[ωB97M-V//ωB97X-D3(BJ)] gas-phase dissociative electron attachment e⁻ + SnCl2(NCMe) → SnCl(NCMe) + Cl⁻, NCMe: acetonitrile (remark: not checked against measurements): thermochemical threshold Eth(0 K) = 0.50 eV
[PBE0-D3(BJ)] gaseous ZnCl2(NHMe2): coordination bond length Zn-Cl, central atom to ligand = 2.131 angstrom, coordination bond length Zn-N, central atom to ligand = 2.097 angstrom, IAO atomic charge at the Zn center = 1.37 e, net atomic charge of the central zinc atom by Bader partitioning = 1.13 e